Q: What does B2GP-PLYP-D3(BJ)//ωB97X-D3(BJ) give for the gas-phase ion-pair formation e⁻ + MnCp(CO)(NCMe) → MnCp(NCMe)⁻ + CO⁺ + e⁻ (NCMe: acetonitrile) (remark: not checked against measurements; a ground state's spin is unsure; spin-contaminated; an electronic state is unsure)?
A: The reaction threshold energy from thermochemistry at 0 K is 14.55 eV.